Computed values

Mn2CoO3 (P-3m1) by DFT-PBE → crystallographic density D_x 5.754 g/cm3, avg. NN distance r_NN 2.180 Å, cell parameter a 3.123 Å, unit cell dimension c 7.408 Å, average distance from the Co site to its 6 nearest neighbors 2.170 Å
AgCdVO4 (Pnma) by PBE+U (remark: doubtful) → hole eff. mass (directional harmonic avg.) 3.017 m0
Ta6ZrC7 (Immm) by PET-OMAD-S (machine-learned potential) → lowest Γ-point phonon frequency excluding acoustic modes (imaginary reported as negative) 78.77 1/cm
BeHgZn2Te4 (Pm) by MACE-MPA-0 (machine-learned potential) → lowest Γ-point phonon frequency excluding acoustic modes (imaginary reported as negative) 23.35 1/cm
In2AlPAs2 (Cm), uniaxial strain ε = -0.8% along [010] by DFT (LDA) → cell parameter a 13.62 Å, b 4.086 Å, unit cell dimension c 5.837 Å, crystallographic density D_x 4.946 g/cm3, avg. NN distance r_NN 2.435 Å, smallest first-neighbour distance of aluminum 2.344 Å
CoPdSi2 (P21), +3% equibiaxial strain in (100), other strain components zero by DFT-PBEsol → N(E) within ~0.2 eV of E_F 0.462 states/eV per atom, total energy per atom referenced to zero strain 27.62 meV/atom, mean in-plane stress (negative in compression) 11.16 GPa
matlockite-type BaFCl (P4/nmm) by DFT-PBE → cell parameter a 4.431 Å, unit cell dimension c 7.328 Å, crystallographic density D_x 4.426 g/cm3, avg. NN distance r_NN 2.864 Å [expt.: a = 4.391 Å (PbFCl type), density 4.51 g/cm³ (tetragonal, 291 K)]
CoPtNiSi6 (P3m1) by revTPSS (remark: doubtful: it includes the strain energy of another functional's geometry) → formation energy from the elements -0.5 eV atom⁻¹
ordered Si0.125Ge0.875 (Pmm2) by PET-OMat-S (machine-learned potential) → volume per atom 23 Å³/atom
SbTe (P63/mmc) by PBE+D3(BJ) → average band velocity magnitude at E_F 5.143 10⁵ m/s, total energy with respect to the P-3m1 structure 389.7 meV/atom
WS2, sheet by DFT (r2SCAN) → workfunction 5.0 eV
SnGeO4 (F-43m) by PBE0 → theoretical minimum direct band gap 4.439 eV